crystal	symmetry	system	method	work function [eV]	expt.
TiNbO4	-	(100) film, about 10 Å thick ({110} on the underlying tetragonal axes), with Se for the outermost O	PBEsol	5.09	-
CoAl7	C2/m	(010) surface, 5.7 Å film	PBEsol	4.21	-
L10 FeNi (101) surface	P4/mmm, #123	10.3 Å slab	PBE	4.85	-
TaNbAsP	Imm2	(010) surface, 10.2 Å film	r²SCAN	4.68	-
molybdenum diphosphide (100) surface	C2/m, #12	14.7 Å slab	LDA	4.83	-
corundum-type titanium(III) oxide (0001) surface	-	4.7 Å slab	PBE	3.33	Ti2O3 (R-3c): work function 3.9 eV (single crystal, (10-12) face, UHV cleaved)
Be3O4Zn	-	(010)-oriented film, thickness ≈ 10 Å, indices referred to the ordered cell	PBEsol	4.48	-
NaPd3 (100) surface	I4/mmm, #139	7.9 Å slab	PBE	3.98	-
Al2NiZnZr2 (010) surface	C2/m, #12	3.8 Å slab	vdW-DF-C09	3.86	-
nickel monoaluminide	-	(110)-oriented film, ~14 Å thick, outermost Al replaced by Ti	PBEsol	4.19	-
C4MoTaV2 (010) surface	C2/m, #12	4.5 Å slab	vdW-DF-cx	4.25	-
Al3SiSnY2 (010) surface	Cm, #8	8.2 Å slab	r²SCAN	4.05	-